Computed values

Within HSE06@PBE, the (010) surface of Cd5S3Se2 [Cm] (6.3 Å film) is found to have a CBM depth below vacuum of 3.91 eV.